Simulation summary

1. Ag3Bi2SnSe6 (space group C2/m): r²SCAN formation energy -0.32 eV per atom